Within r2SCAN+rVV10, a surface Ti atom (bonded to 5 N, and to I of the adsorbate; 0.1 Å below the adsorbate-free surface's top heavy atom) beside intact adsorbed EtI on bare TiN(100) (coverage 0.86 per nm²) is found to have a smallest bonded Ti–N distance of 2.04 Å, a largest bond length d(Ti–N) of 2.13 Å and a distance from surface Ti to the bonded I atom of the adsorbate of 3.07 Å.